DFT results

Nb$_{5}$Mo$_{7}$Pt$_{2}$Al$_{2}$ intermetallic in #6, neutral point defect $\mathrm{v_{Al}}$ (next to 7 Mo and 5 Nb), supercell size: 32 atoms, reference: pure elements by DFT (r2SCAN) -> E$_{form}$ 4.3 eV
MoSTe in P-6m2, P substituting for S, 1 in 8 by r2SCAN+rVV10 (remark: doubtful) -> total magnetization of the cell 0.234 μB, largest atomic spin magnetic moment 0.033 μB
orthogersdorffite (nickel arsenic sulfide) by DFT (PBEsol) -> wavenumber of the lowest-lying optical phonon at the Brillouin zone centre (negative if imaginary) 113.3 1/cm
cadmium manganese bromide (CdMn$_{2}$Br$_{6}$) in #162 by rVV10 (remark: without LO-TO splitting) -> highest-frequency Γ mode without LO–TO splitting 186 1/cm
LaAg8Te6 in R-3, (10-11) surface, 12.6 Å film by DFT (r2SCAN) -> D(E) averaged from about 0.2 eV below to about 0.2 eV above E$_{F}$ 0.371 states/eV per atom
lanthanum iron silicide (LaFeSi$_{3}$) in #107, (100) slab, film thickness 4.1 Å by DFT (r2SCAN) -> average nearest-neighbor distance 2.542 Å, slab thickness between the outermost nuclei 2.215 Å, minimum nearest-neighbour distance 2.358 Å
Mo$_{3}$Ni intermetallic in #223, neutral point defect $\mathrm{v_{Ni}}$, 32-atom supercell by DFT (LDA) -> D(E) averaged from about 0.4 eV below to about 0.4 eV above E$_{F}$ 1.085 states/eV per atom
Ag$_{2}$Al intermetallic in #8, neutral point defect $\mathrm{Al_{Ag}}$ (site 4 of 4), Al-rich case, periodic cell with 36 atoms by DFT (r2SCAN) -> E$_{form}$ 0.1 eV
Mg$_{12}$AuIn$_{3}$ intermetallic in #123, neutral point defect $\mathrm{v_{In}}$ (site 2 of 2), supercell size: 32 atoms, reference: pure elements by hybrid DFT (HSE06) (remark: doubtful: it includes the strain energy of another functional's geometry) -> E$_{form}$ 1.2 eV
Hf$_{2}$Ir$_{2}$Co$_{2}$InAl in #115, point defect $\mathrm{Rh_{Co}}$, 1/8 substitution by DFT (r2SCAN) -> lattice parameter a 4.446 Å, c lattice constant 6.328 Å, average nearest-neighbor distance at the 14-coordinate dopant site 2.924 Å, relative change in mean atomic volume 0.559 %
ZrAu$_{2}$ intermetallic in #139, (100) slab, film thickness 7.1 Å by DFT (LDA) -> surface energy 2.5 J m⁻²
Bi$_{2}$Sb$_{4}$S$_{4}$Te$_{5}$ in #8, atomically thin sheet, 1 monolayer by HSE06+D3(BJ) -> valence band maximum below the vacuum level 5.5 eV